DFT results

wolframite-type ScNbO₄
functional: fully quasi-harmonic phonons in HSE06 (with r2SCAN's k-mesh correction)
average linear thermal expansion coefficient at 300 K (HSE06, full QHA): 4.6 10⁻⁶/K

CaAl4O7 (space group C2/c)
functional: fully quasi-harmonic phonons in HSE06 (with r2SCAN's k-mesh correction)
average linear thermal expansion coefficient at 300 K (HSE06, full QHA): 2.8 10⁻⁶/K
measured: linear thermal expansion coefficient = 5 10⁻⁶/K (273 to 1123 K)